c-Si, Te_Si–V_Si pair, charge -1, spin 1/2, about Cs symmetry, nucleus: Si with 3 Si at 2.35 to 2.36 Å and 1 Te at 2.62 Å, 4.52 Å from the atom with the most spin, mean of 2 alike | HSE (remark: the isotropic part lacks core polarization) | ²⁹Si isotropic hyperfine coupling constant -9.01 MHz | ²⁹Si dipolar hyperfine coupling T (A∥ = a_iso + 2T) -3.18 MHz